Compound; Space group; Method; Magnetic moment per atom [Bohr magnetons per atom]
ordered CoRuGe0.5Si1.5; Pm; LAK; 0.25